| Formula | Space group | Functional | Remark | Formation energy [eV/atom] |
|---|---|---|---|---|
| tetragonal Ru2HfGe | P4/mmm | GAM | - | -0.7 |
| monoclinic Cd2K2SPo2 | C2/m | HSE | - | -0.8 |
| hexagonal Al2CuIr | P-6m2 | GGA-PBEsol | - | -0.4 |
| TiIr | Cmmm | HSE | - | -1.1 |
| orthorhombic ordered SrRu2Si1.5Ge0.5 | Amm2 | GGA-PBEsol | doubtful: it relaxed to a cell whose proportions differ from the given one's by over 8% | -0.6 |
| triclinic AlTlCu2Se3S | P1 | SevenNet-l3i5 (machine-learned potential) | - | -0.5 |
| rhombohedral AuBa2As | R3m | LDA | - | -0.8 |
| Na2La2SeS3 | Cm | r²SCAN | - | -2.1 |
| rhombohedral GePb5C2 | R3m | rev-vdW-DF2 | doubtful: it includes the strain energy of another functional's geometry | 0.8 |
| AgAlTe2 | Pmn21 | PBEsol+D3(BJ) | doubtful: it includes the strain energy of another functional's geometry | -0.1 |
| orthorhombic VAg2BaS4 | I222 | WC | doubtful: it includes the strain energy of another functional's geometry | -1.0 |
| K2SnTaO6 | Fm-3m | GGA-PBEsol | - | -2.1 |
| monoclinic In3Ag2LiO6 | C2/m | GGA-PBEsol | - | -1.3 |
| rhombohedral As4Se3 | R-3m | HSE06+D3(BJ) | - | -0.1 |
| tetragonal MoTi2B2 | P4/mbm | PET-MAD-S 1.6 (machine-learned potential) | - | -0.8 |
| tetragonal ZnAgSbO4 | I-4 | MACE-MPA-0 (machine-learned potential) | - | -1.1 |
| TiRu2IrAl2 | Cmmm | GGA-PBEsol | - | -0.8 |
| tetragonal InAgAu | P4/nmm | PET-OMat-S (machine-learned potential) | - | -0.1 |
| rhombohedral Al2In | R-3m | HSE | - | 0.3 |
| Sc2SnS4 | R-3m | HSE06+D3(BJ) | - | -1.1 |
| cubic WS3 | Im-3 | GGA-PBEsol | - | -0.4 |
| Sr2Au2Zn3Si3 | C2 | GGA-PBEsol | - | -0.4 |
| monoclinic PtSn2NbS8 | P2/m | r2SCAN+D3(BJ) | - | -0.7 |
| tetragonal Pb2HgBeAs4 | I-42m | HSE | - | 0.0 |